{"compound": "AlP (F-43m) with Te on 1.56% of the P sites (3.8×10²⁰ cm⁻³)", "system": "periodic array of neutral dopants, at the undoped r2SCAN lattice, no spin-orbit coupling", "method": "TASK on r2SCAN geometries", "remark": "the same calculation in HSE06 missed its lab check", "E_F relative to the VB edge [eV]": 2.683, "electron optical effective mass [m₀]": 0.367, "unscreened Drude plasma energy [eV]": 1.19}
{"compound": "unsaturated bond on a Si atom bonded to three other Si atoms, close to the interface of HfO2 on Si(001)", "system": "0.6 Å into the Si from interface 1, the upper (001) face of Si against HfO2, total charge 0, reaction: Si-H + H2O → Si-OH + H2", "method": "r2SCAN+rVV10", "remark": "one path at one site in one model; not checked against measurements", "energy of the initial state with respect to a lone neutral passivated site and a free H2O molecule [eV]": -0.43, "transition-state energy relative to the isolated neutral passivated site and gas-phase H2O [eV]": 1.29, "final-state energy relative to the isolated neutral passivated site and gas-phase H2O [eV]": -0.26}
{"compound": "gaseous SrH", "system": "name: strontium monohydride", "method": "binary-encounter-Bethe (BEB) theory on G0W0 levels//ωB97X-D3(BJ)", "remark": "not checked against measurements", "electron-impact TICS at 8 eV [Å²]": 1.83, "electron-impact TICS at 10 eV [Å²]": 3.55, "electron-impact TICS at 12 eV [Å²]": 4.90, "electron-impact TICS at 15 eV [Å²]": 6.22, "electron-impact TICS at 20 eV [Å²]": 7.30, "electron-impact TICS at 30 eV [Å²]": 7.74}
{"compound": "amorphous In-Ga-Zn oxide (In:Ga:Zn = 5:1:3)", "system": "In atom (with a share of the trapped electrons; neighbours O at 2.11, 2.34, 2.43 and 2.64 Å; nearest metal In at 2.97 Å; 1.62 Å from the defect) at an O vacancy holding one H (charge -1; as H on metal; the missing O was bonded to 3 In and 1 Zn; nearest metals In at 1.6 Å, In at 2.0 Å, Zn at 2.1 Å, In at 2.7 Å and In at 3.4 Å)", "method": "r2SCAN ΔSCF", "remark": "not checked against measurements; a learned potential made the glass; it may ionize in a larger cell; metals trap two of the electrons, and in HSE06 such forms are almost never as stable as charge +1; without the cell's charged background, about 0.2 eV higher per unit of positive charge", "XPS chemical shift ΔE_b of the In 3d level relative to its mean in the defect-free film [eV]": -0.03}
{"compound": "OH-terminated m-HfO2(-111) (terminal OH: 2.3 nm⁻², bridging OH: 2.3 nm⁻²)", "system": "surface O atom (bonded to 3 Hf, and to V of the adsorbate; 1.3 Å below the adsorbate-free surface's top heavy atom) beside the adsorbed product of the step O-H* + VOCl3 → O-VOCl2* + HCl, areal coverage of 0.76 per square nanometer", "method": "HSE06 ΔSCF on r2SCAN+rVV10 geometries", "remark": "its lab check passed, but had no case like this; the product may have lower forms", "O 1s BE (vs. E_vac of the adsorbate-free surface, one-point calibration to experiment) [eV]": 535.41, "O 1s core-level shift with respect to the substrate line [eV]": 0.22}
{"compound": "reaction HfHCpCl2* → HfCpCl2* + H* on Hf/N-terminated HfN(100)", "method": "r2SCAN+rVV10//rev-vdW-DF2", "remark": "this method puts whole depositions too far uphill", "reaction energy with each species adsorbed separately [eV]": 0.72}
{"compound": "amorphous In-Zn oxide (In:Zn = 1:2)", "system": "Zn atom (bonded to 4 O; 3.91 Å from the defect) at an O vacancy (charge 0; the missing O was bonded to 4 Zn; nearest metals Zn at 1.4 Å, Zn at 1.6 Å, Zn at 1.7 Å, Zn at 2.3 Å and Zn at 3.1 Å)", "method": "DFT (r2SCAN)", "remark": "not checked against measurements; a learned potential made the glass; with the core hole its sign may differ", "ΔE_B(Zn 1s, initial state) with respect to the pristine-film Zn average [eV]": -0.01, "initial-state contribution to the Zn 1s binding energy shift, referenced to the same atom with no defect present [eV]": 0.04}
{"compound": "amorphous 3:1:2 indium-gallium-zinc oxide", "system": "O atom (bonded to 2 In and 2 Zn; 3.05 Å from the defect) at an O vacancy holding one H (charge +1; as H on metal; the missing O was bonded to 1 In and 2 Zn; nearest metals Zn at 1.9 Å, Zn at 2.0 Å, In at 2.1 Å, In at 3.3 Å and Ga at 3.4 Å)", "method": "HSE06 on r2SCAN geometries", "remark": "such values missed their lab check; a learned potential made the glass", "electric quadrupole coupling constant C_Q of the O-17 nucleus [MHz]": 2.95}
{"compound": "Pt(111) surface with a 1/4 ML (2×2) oxygen overlayer in fcc hollow sites", "system": "C atom (in C2H3O; bonded to O and C, and to O of the surface) of reacted acetic acid (split into C2H3O (on O and Pt) and OH (on Pt)), areal coverage of 0.94 per square nanometer", "method": "PBEsol ΔSCF on r2SCAN+rVV10 geometries", "remark": "not checked against measurements; other products may be lower", "E_B(C 1s) + Φ(adsorbate-free surface) − E_B(C 1s, C bonded to 2 O and C in AcOH gas) [eV]": -2.40}
{"compound": "GeSe2 (amorphous)", "system": "reaction Ge-Se + HBr → Ge-Br + H-Se of one molecule with one Ge-Se bond, single 2.5 Å bond picked for low TS energy, attacked Ge 3-fold coordinated by Se, leaving Se 2-fold coordinated by Ge, bond angle at that Se 93°", "method": "r2SCAN+rVV10", "remark": "barely checked against measurements; a learned potential made the glass; probably about 0.2 eV too low, to judge by coupled cluster on molecules", "TS energy (relative to the isolated molecule and bare glass) [eV]": 0.16, "activation barrier ΔE‡ referenced to the molecule's most stable precursor state at the bond [eV]": 0.59}
{"compound": "amorphous In-Ga-O with In:Ga = 2:1", "system": "O atom (neighbours Ga at 1.88 Å (which has 5 O), In at 2.03 Å (4 O), In at 2.28 Å (6 O), In at 2.31 Å (6 O); 3.87 Å from the defect) at an O vacancy (charge +2; the missing O was bonded to 2 In and 1 Ga; nearest metals Ga at 2.0 Å, In at 2.0 Å, In at 2.5 Å, In at 3.4 Å and In at 3.4 Å)", "method": "DFT (r2SCAN)", "remark": "such values missed their lab check; a learned potential made the glass", "electric quadrupole coupling constant C_Q of the O-17 nucleus [MHz]": -3.09, "quadrupole asymmetry parameter η": 0.44}
{"compound": "gas-phase dissociative electron attachment e⁻ + TiCl3(dmp) → TiCl3⁻ + dmp", "system": "dmp: 3-dimethylaminopropyl", "method": "ωB97M-V//ωB97X-D3(BJ)", "remark": "not checked against measurements", "thermodynamic threshold (T = 0 K) [eV]": 0.47}
{"compound": "zircon-type HfSiO4", "system": "complex formed by a Si-on-Hf antisite defect and a Si-on-Hf antisite defect, charge -2, atom: O with 2 Si at 1.59 to 1.62 Å, 1.6 Å from the defect", "method": "DFT (r2SCAN)", "ground-state Bader charge of O [e]": -1.62, "change in O Bader charge relative to the perfect crystal [e]": -0.14}
{"compound": "Cd-doped wurtzite ZnO with Cd on 8.33% of cation sites", "system": "(0001) layer, +2% biaxial strain, one quasi-random Zn44Cd4O48 structure, lowest polarization-inversion path found with no constraint on the path, 48 formula units", "method": "r2SCAN+rVV10", "average volume per cation in the transition-state structure [Å^3]": 24.57, "c/a ratio at the saddle point": 1.548, "calculated band gap (at the transition state) [eV]": 1.1}
{"compound": "substitutional Fe on an Ga site with added H near the amorphous SiO2/amorphous InGaZnO4 interface", "system": "distance from interface 1 into the amorphous InGaZnO4: 2.6 Å", "method": "DFT (r2SCAN)", "remark": "one site in one model; one charge is only metastable; the glass itself may hold the carrier; not checked against measurements", "(+1/0) charge transition level above the a-InGaZnO4 VBM [eV]": 2.38}
{"compound": "gas-phase proton-transfer reaction Ru(OH)2Cl2 + H2O → Ru(OH)3Cl + HCl", "method": "transition-state theory with Eckart tunneling on r2SCAN-D4//ωB97X-D3(BJ)", "remark": "the same calculation in ωB97M-V missed its lab check on rates; overstated, as the saddle lies below the reactants", "log10 k_HPL at 100 °C (k in cm³/molecule/s)": -12.7, "log10 k_HPL at 200 °C (k in cm³/molecule/s)": -12.4, "log10 k_HPL at 300 °C (k in cm³/molecule/s)": -12.4, "log10 k_HPL at 400 °C (k in cm³/molecule/s)": -12.5}
{"compound": "clean InAs(110)", "system": "surface In atom (bonded to 3 As, and to N of the adsorbate; 0.3 Å below the adsorbate-free surface's top heavy atom; one of 2 alike) beside the adsorbed product of the step N2H4 → NHNH2* + H* (N2H4 dissociates at a bond to H), areal coverage of 0.64 per square nanometer", "method": "HSE06 ΔSCF on r2SCAN+rVV10 geometries", "remark": "its lab check passed, but had no case like this; the product may have lower forms", "In 3d5/2 core-level shift with respect to the substrate line [eV]": -0.03}
{"compound": "solid Mo(C11H19N2)2(NtBu)Cl2 (C11H19N2 has SMILES CC(C)(C)c1cc(C(C)(C)C)[n-]n1)", "system": "molecular crystal, space group P21/c, 4 formula units per primitive cell, an ordered model of a disordered crystal", "method": "r2SCAN+rVV10//rev-vdW-DF2", "remark": "the same calculation in rev-vdW-DF2 missed its lab check on differences between like compounds", "sublimation energy at 0 K without ZPE [kJ/mol]": 173.2, "ΔH_sub(298 K) estimated as ΔE_static − 2RT [kJ/mol]": 168.2}
{"compound": "splitting of Al(CH3)ClF* into AlClF* + CH3* on the mixed aluminum/ruthenium-terminated RuAl(110) surface", "method": "r2SCAN+rVV10//rev-vdW-DF2", "remark": "the same calculation in rev-vdW-DF2 missed its lab check; the slab's lower magnetic state isn't used", "E_TS − E_IS, with the adsorbed reactant as initial state [eV]": 0.13, "apparent activation energy relative to the gas-phase reactant [eV]": -2.08}
{"compound": "β-Si3N4", "space_group": "P63/m", "system": "Tc on Si's site, charge +2, spin 1/2, about Cs symmetry, nucleus: Si with 4 N at 1.71 to 1.78 Å, 3.05 Å from the atom with the most spin", "method": "PBEsol on HSE06 geometries", "remark": "the isotropic part lacks core polarization", "A_iso(²⁹Si) [MHz]": -31.0, "²⁹Si dipolar hyperfine coupling T (A∥ = a_iso + 2T) [MHz]": -2.60}
{"compound": "amorphous In-Ga oxide (In:Ga = 1:5)", "system": "Ga atom (neighbours O at 1.83, 1.85 and 1.87 Å; H at 1.52 Å; nearest metal Ga at 2.83 Å; 1.52 Å from the defect) at an O vacancy holding two H (charge 0; as two H on metals; the missing O was bonded to 3 Ga; nearest metals Ga at 1.9 Å, Ga at 1.9 Å, Ga at 2.1 Å, Ga at 3.1 Å and Ga at 3.6 Å)", "method": "HSE06 ΔSCF on r2SCAN geometries", "remark": "not checked against measurements; a learned potential made the glass", "XPS chemical shift ΔE_b of the Ga 2p level relative to its mean in the defect-free film [eV]": -0.51}
{"compound": "free-standing (101) slab of polar orthorhombic (Pca21) Hf0.5Zr0.5O2 with 8 cation layers", "system": "c-axis polar, Hf and Zr planes alternating, in-plane biaxial strain of +1.5%, 1 × (OH⁻ on +P, H⁺ on −P) per 38 Å² cell", "method": "r2SCAN+rVV10", "remark": "not checked against measurements", "cation layer 7–8 spacing (numbering from the +P face) [Å]": 1.590}
{"compound": "lanthanum and yttrium co-doped monoclinic HfO2 (P21/c) on 3.12% and 3.12% of cation sites respectively, with 1.56% of O sites vacant for charge compensation", "system": "fully relaxed Hf30LaYO63 supercell, one special quasi-random structure", "method": "DFT (PBEsol)", "remark": "not checked against measurements", "average high-frequency dielectric constant ε_∞": 4.91}
{"compound": "amorphous In-Zn oxide (In:Zn = 2:1)", "system": "In atom (bonded to 5 O; 2.70 Å from the defect) at interstitial H (charge +1; as a hydroxyl; nearest metals In at 2.6 Å, In at 2.7 Å, In at 2.7 Å, Zn at 2.8 Å and In at 2.9 Å)", "method": "DFT (r2SCAN)", "remark": "such values missed their lab check, which had only other elements; a learned potential made the glass; includes a lasting rearrangement of the glass", "indium-115 quadrupolar coupling C_Q [MHz]": -176, "quadrupole asymmetry parameter η": 0.87}
{"compound": "Mo(CH2CHCHCH2)2(CH2CHCHCH)* → Mo(CH2CHCHCH2)2* + CH2CHCHCH* on Mo(110)", "method": "rev-vdW-DF2", "remark": "this method missed its lab check", "E_TS − E_IS, with the adsorbed reactant as initial state [eV]": 2.02}
{"compound": "isolated Si adatom on an unsupported 1T-SnS2 monolayer", "method": "dielectric-dependent range-separated hybrid r2SCAN", "remark": "at one charge the adatom has sunk in, nearly as a split interstitial; the same atoms are lower as another defect; such values missed their lab check", "(2+/+) level relative to the valence band maximum [eV]": 1.65, "(2+/+) level's depth below the conduction band minimum [eV]": 1.94, "CTL (+2/+1) w.r.t. vacuum [eV]": -6.38, "(+/0) level relative to the valence band maximum [eV]": 2.38, "donor ionization energy (+/0) [eV]": 1.21, "CTL (+1/0) w.r.t. vacuum [eV]": -5.65}
{"compound": "I adsorbed on clean Ge(100)-p(2×2) with tilted dimers, 3.1 atoms/nm²", "system": "reaction HI(g) → I(surface) + 1/2 H2(g), 1.28 nm² supercell", "method": "rev-vdW-DF2//r2SCAN+rVV10", "remark": "r2SCAN+rVV10 missed its lab check on metals", "coverage-averaged reaction energy, 0 → this coverage [eV]": -1.46}
{"compound": "zinc-blende GaP", "system": "Ar in an interstitial position", "method": "r2SCAN with HSE06 band edges", "remark": "the carriers may be the host's own; a lower state may be missing", "(2+/0) level relative to the valence band maximum [eV]": 0.67, "(2+/0) level's depth below the conduction band minimum [eV]": 1.59}
{"compound": "HI/RhSi(011) (MnP-type, b < a < c setting, Si-terminated) with 8.8 I/nm² preadsorbed", "system": "supercell area of 1.58 nm²", "method": "rev-vdW-DF2", "remark": "this method missed its lab check on clean surfaces; an adsorbed state may be short-lived; it binds differently on the clean surface", "change in adsorption energy relative to the clean surface (positive = weaker binding) [eV]": 0.15}
{"compound": "Si–O bond-breaking reaction between the F⁻ ion and Si(OH)3-OH under aqueous conditions", "system": "plus 2 explicit H2O, etchant conc. 1 M, proceeding associatively", "method": "LC-ωPBE-D3(BJ)/SMD//B3LYP-D4", "remark": "this method missed its lab check; the change with temperature is unreliable", "log10(k_Eyring/s⁻¹) per bond at 80 °C with 1 mol/L etchant": 0.7}
{"compound": "lone Ta ad-atom on Re(0001)", "method": "DFT (PBEsol)", "remark": "the same calculation in r2SCAN+rVV10 missed its lab check on metal adatoms", "adsorption energy relative to the free atom (negative = bound) [eV]": -7.852}
{"compound": "gaseous GeCl2(hfac)", "system": "name: dichloro(hexafluoroacetylacetonato)germanium", "method": "ωB97M-V//ωB97X-D3(BJ)", "remark": "not checked against measurements", "adiabatic electron affinity EA_ad (anion undergoes rearrangement) [eV]": 3.66}